At the r2SCAN meta-GGA level, tetragonal intermetallic Ni4Rh3Zn (I4/mmm) shows a volume of 12.3 Å³/atom.